* SnS2 (tin disulfide) (space group I4/mmm): LDA density of states within about 0.2 eV of the Fermi level 0.508 states/eV per atom
* ScPt8 (space group I4/mmm): r²SCAN+SOC density of states within about 0.2 eV of the Fermi level 0.932 states/eV per atom
* Ti2CS (space group R3m), on the lattice of Hf2CS: OFR2 (remark: doubtful: the average over energy may be far from the value at the Fermi level itself, and can even change the other way) density of states within about 0.2 eV of the Fermi level 0.264 states/eV per atom
* Al3N2Sb (space group P3m1): LDA density of states within about 0.2 eV of the Fermi level 0.203 states/eV per atom
* HfPt2Au (space group P4/mmm): LAK density of states within about 0.2 eV of the Fermi level 0.782 states/eV per atom, mean Fermi velocity 2.798 10⁵ m/s
* trigonal barium disilicide (space group P-3m1): HSEsol density of states within about 0.2 eV of the Fermi level 0.224 states/eV per atom, mean Fermi velocity 6.122 10⁵ m/s
* La2PtTe (space group R-3m): r²SCAN+rVV10 density of states within about 0.2 eV of the Fermi level 0.553 states/eV per atom, mean Fermi velocity 3.001 10⁵ m/s
* rutile MoO2 (space group P42/mnm): WC density of states within about 0.2 eV of the Fermi level 0.435 states/eV per atom, spin polarisation near the Fermi level 36.58 %, largest spin moment on one atom 1.064 μB
* HfTiWN3 (space group I4mm): SG4 (remark: doubtful) density of states within about 0.2 eV of the Fermi level 0.374 states/eV per atom
* D019 Ni3In, -2.4% uniaxial strain along [1-100]: LDA density of states within about 0.2 eV of the Fermi level 1.153 states/eV per atom, spin polarisation near the Fermi level -38.44 %, largest spin moment on one atom 0.175 μB
* NiSi (nickel monosilicide) (space group C2/m): LDA (VWN) density of states within about 0.2 eV of the Fermi level 0.396 states/eV per atom, mean Fermi velocity 7.858 10⁵ m/s
* Mo5Al (space group Cmmm): r2SCAN density of states within about 0.2 eV of the Fermi level 0.905 states/eV per atom, Drude plasma energy (mean over directions) 4.982 eV, resistivity times mean free path, ρλ (mean over directions) 8.392 10⁻¹⁶ Ω m²
* In3SbSe2 (space group I4/mmm), +2.4% uniaxial strain along [110]: r²SCAN-L density of states within about 0.2 eV of the Fermi level 0.318 states/eV per atom, energy relative to the unstrained cell 2.710 meV/atom, uniaxial stress, positive in tension 1.563 GPa
* CaLiZrIn (space group F-43m): HSE06 density of states within about 0.2 eV of the Fermi level 0.563 states/eV per atom, mean Fermi velocity 2.754 10⁵ m/s, shear modulus (Hill average) 33.03 GPa, Young's modulus (Hill average) 81.81 GPa, elastic constant C11 80.45 GPa, elastic constant C12 37.98 GPa
* VPt2Al (space group Fm-3m): rSCAN density of states within about 0.2 eV of the Fermi level 0.676 states/eV per atom, mean Fermi velocity 4.509 10⁵ m/s, spin polarisation near the Fermi level 31.80 %, largest spin moment on one atom 2.040 μB
* Rh2Ga2Ge (space group P-3m1), on the lattice of Co2Ga2Ge: PBEsol+SOC density of states within about 0.2 eV of the Fermi level 0.368 states/eV per atom